DFT results

Calculations on BeSnAsP (Cc, no. 9) with r²SCAN yield a ρ of 4.61 g/cm³, a ΔE vs. competing phases of 5 meV/atom and a cohesion energy of 3.60 eV atom⁻¹.
With r2SCAN+rVV10 with HSE06 band edges, we obtain for SnS2(0001) on an InN(0001)A substrate a valence band offset E_v(SnS2) − E_v(InN) of -0.383 eV and a conduction band offset E_c(SnS2) − E_c(InN) of 1.22 eV.
With r2SCAN+rVV10, we obtain for the Rb2S(111)/RbCl(100) interface a separation work of 0.236 J/m^2, a closest atomic contact across the interface of 3.20 Å and an interfacial dipole shift of -0.847 eV.
With r2SCAN+rVV10 with HSE06 band edges, we obtain for a Pd3B(001) contact on Sr2Ta2O7(010) (remark: this method failed a lab check: a barrier's change between two metals on one substrate) a φ_Bn of 0.274 eV and a φ_Bp of 4.08 eV.
Calculations on Fe3Co2Ga3 (R3m, no. 160) with r²SCAN yield a highest magnetic moment on any atom of 2.93 μB, a net magnetization of 1.19 T, an abs(P(E_F)) of 41 % and an E(lowest non-FM order) − E(FM) of 12 meV per magnetic atom.
With r2SCAN+rVV10, we obtain for the LaNi2(100)/Ni2Ge(100) interface a separation work of 2.99 J/m^2, a closest atomic contact across the interface of 2.28 Å and a contact potential difference V_CPD of -1.38 eV.
Calculations on the Al(111)/MnTe(0001) interface, fit 2 with r2SCAN+rVV10 yield a closest atomic contact across the interface of 2.79 Å and an interfacial dipole shift of -0.921 eV.
Calculations on the rhombohedral trifluoride-type AlF3(01−12)–Al(111) interface with r2SCAN+rVV10 yield an equilibrium interface separation d_eq of 1.78 Å.
Calculations on Ag2GeS3(100) on a CuGaS2(101) substrate with r2SCAN+rVV10 with HSE06 band edges yield a valence band offset E_v(Ag2GeS3) − E_v(CuGaS2) of -0.534 eV and a conduction band offset E_c(Ag2GeS3) − E_c(CuGaS2) of -1.10 eV.
Calculations on Cd4Al6O12Te (I-43m) with r²SCAN yield a shear modulus of 34 GPa and a Young's modulus of 92 GPa.
Calculations on the Ta(100)/BaAu2O4(100) interface, fit 2 with r2SCAN+rVV10 (remark: this method failed a lab check: work of separation) yield a separation work of 6.35 J/m^2.
With r²SCAN, we obtain for the YGe/Si(111) contact an interfacial energy of 0.660 J/m^2.